{"formula": "O₄TiW(1 1 0) slab", "sg": "No. 26", "case": "3.6 Å thick layer", "xc": "HSE12s+SOC", "remark": "doubtful: this k-mesh is coarse for a metal", "E_vac − E_CBM [eV]": 4.04}
{"formula": "AuBiTe(0 0 1) slab", "sg": "No. 198", "case": "3.4 Å thick layer", "xc": "r2SCAN meta-GGA", "E_vac − E_CBM [eV]": 4.36}
{"formula": "Al₂InP₃(0 1 0) slab", "sg": "No. 9", "case": "5.9 Å thick layer", "xc": "WC", "E_vac − E_CBM [eV]": 4.70}
{"formula": "BaBi₂Mg(1 0 0) slab", "sg": "No. 129", "case": "4.7 Å thick layer", "xc": "DFT (PBEsol)", "E_vac − E_CBM [eV]": 3.02}
{"formula": "Pb2CdS2Se", "sg": "P1", "case": "(010) surface, 4.2 Å film", "xc": "r²SCAN+rVV10", "E_vac − E_CBM [eV]": 3.30}
{"formula": "CdGaSbTe(11-20) slab", "sg": "No. 160", "case": "6.6 Å thick layer", "xc": "TASK", "E_vac − E_CBM [eV]": 3.92}
{"formula": "CuFrO(1 0 0) slab", "sg": "No. 63", "case": "12.2 Å thick layer", "xc": "HSE06 hybrid DFT", "E_vac − E_CBM [eV]": 1.29}
{"formula": "ScI3", "sg": "R-3", "case": "sheet, 2 layers", "xc": "rVV10", "E_vac − E_CBM [eV]": 4.30}
{"formula": "thorium nitride fluoride (ThNF)", "sg": "No. 166", "case": "(10-10) facet, 5.7 Å thick layer", "xc": "DFT (PBEsol)", "E_vac − E_CBM [eV]": 3.15}
{"formula": "Ga4NP2Sb", "sg": "P3m1", "case": "(11-20) surface, 3.8 Å film", "xc": "BLYP", "E_vac − E_CBM [eV]": 3.15}
{"formula": "Ag₂Na₂Se₄Th(0 0 1) slab", "sg": "No. 12", "case": "6.9 Å thick layer", "xc": "HISS", "E_vac − E_CBM [eV]": 2.19}
{"formula": "Al₂As₃In(0 1 0) slab", "sg": "No. 9", "case": "6.2 Å thick layer", "xc": "r2SCAN meta-GGA", "E_vac − E_CBM [eV]": 4.60}
{"formula": "BrCs₅H₄(1 1 0) slab", "sg": "No. 12", "case": "13.0 Å thick layer", "xc": "HSE06 hybrid DFT", "E_vac − E_CBM [eV]": 0.67}
{"formula": "In4PAs3", "sg": "Pmn21", "case": "(100) surface, 8.5 Å film", "xc": "HISS", "E_vac − E_CBM [eV]": 3.79}
{"formula": "zinc monoxide (ZnO)", "sg": "No. 61", "case": "(0 0 1) facet, 8.4 Å thick layer", "xc": "vdW-DF2", "E_vac − E_CBM [eV]": 5.18, "measured": "ZnO (wurtzite, P63mc): electron affinity 4.35 eV"}
{"formula": "In3Al2P5", "sg": "Cm", "case": "(010) surface, 6.1 Å film", "xc": "r2SCAN meta-GGA", "E_vac − E_CBM [eV]": 4.68}
{"formula": "ordered WSe₀.₅Te₁.₅", "sg": "No. 26", "case": "2D sheet, 3L", "xc": "rVV10", "remark": "doubtful", "E_vac − E_CBM [eV]": 3.69}
{"formula": "Na5BrI4", "sg": "I4/mmm", "case": "(100) surface, 9.0 Å film", "xc": "DFT-LDA", "E_vac − E_CBM [eV]": 2.91}
{"formula": "KLiO₂Zn(1 1 0) slab", "sg": "No. 12", "case": "9.4 Å thick layer", "xc": "DFT (PBEsol)", "E_vac − E_CBM [eV]": 1.92}
{"formula": "B5P2AsSb2", "sg": "C2", "case": "(100) surface, 7.7 Å film", "xc": "SG4", "E_vac − E_CBM [eV]": 4.44}
{"formula": "Ga₅InSe₃Te₃", "sg": "No. 8", "case": "2D sheet, 2L", "xc": "HSE06+D3", "remark": "doubtful", "E_vac − E_CBM [eV]": 3.37}
{"formula": "BaBi₂O₄", "sg": "No. 166", "case": "2D sheet, thickness 1 layer", "xc": "TASK", "E_vac − E_CBM [eV]": 0.34}
{"formula": "MoReS₄", "sg": "No. 8", "case": "2D sheet, thickness 1 layer", "xc": "rVV10", "E_vac − E_CBM [eV]": 4.54}
{"formula": "ordered Ga₂Se₁.₅Te₁.₅(0 1 0) slab", "sg": "No. 8", "case": "4.0 Å thick layer", "xc": "r2SCAN meta-GGA", "E_vac − E_CBM [eV]": 3.82}
{"formula": "Hf₃S₄Se₆Zr₂", "sg": "No. 8", "case": "2D sheet, 2L", "xc": "rVV10", "E_vac − E_CBM [eV]": 5.27}
{"formula": "β-silyl rubidium(0 1 0) slab", "case": "13.4 Å thick layer", "xc": "DFT-LDA", "E_vac − E_CBM [eV]": 1.89}
{"formula": "Ba₃In₂O₄S₂(1 0 1) slab", "sg": "No. 139", "case": "8.4 Å thick layer", "xc": "HISS", "E_vac − E_CBM [eV]": 3.42}
{"formula": "RbAgH2Br4", "sg": "I222", "case": "(010) surface, 12.1 Å film", "xc": "r2SCAN meta-GGA", "E_vac − E_CBM [eV]": 2.52}
{"formula": "Mo₂S₅SeTi", "sg": "No. 8", "case": "2D sheet, thickness 1 layer", "xc": "rVV10", "remark": "doubtful", "E_vac − E_CBM [eV]": 5.93}
{"formula": "Ga₂GeMgN₄(1 0 0) slab", "sg": "No. 121", "case": "11.4 Å thick layer", "xc": "mBEEF", "E_vac − E_CBM [eV]": 5.89}
{"formula": "Ca2MnBr6", "sg": "C2/m", "case": "sheet, 2 layers", "xc": "rVV10", "E_vac − E_CBM [eV]": 4.53}
{"formula": "Cs2PdBi2", "sg": "Cmcm", "case": "(010) surface, 7.6 Å film", "xc": "HSE12", "E_vac − E_CBM [eV]": 1.54}